Computed values

According to HSE06, N substituting for Se in LaSe₂ (P2₁/c, no. 14) (Wyckoff position 4e at (0.5, 0.68, 0.38)) has a transition level above valence band (0/-1) of 0.00 eV and a transition level below conduction band (0/-1) of 0.68 eV. According to HSE06, Ta vacancy in Ca4Ta2O9 (P21/c) (site 4e at 0.17 0.51 0.34) has a transition level above valence band (+3/+2) of 0.61 eV.